At the r2SCAN-D4//ωB97X-D3(BJ) level, the gas-phase DEA reaction SbO₂F + e⁻ → SbOF⁻ + O (remark: not checked against measurements) shows a thermochemical threshold E_th(0 K) of 0.53 eV.